First-principles data

NaCrF6 (space group Fm-3m) by MS-PBEl => magnetic moment 0.12 μB/atom
PtCoGa intermetallic (space group C2/m) by r2SCAN => magnetic moment 0.46 μB/atom